DFT results

F-43m InAs containing 2.8×10²⁰ cm⁻³ of Hg_In defects (1.56% of In sites), periodic array of neutral dopants, at the undoped r2SCAN+rVV10 lattice, no spin-orbit coupling; TASK on r²SCAN geometries (remark: not checked against measurements); hole Fermi energy measured down from the top of the valence band 0.114 eV; ε_c − ε_F 0.711 eV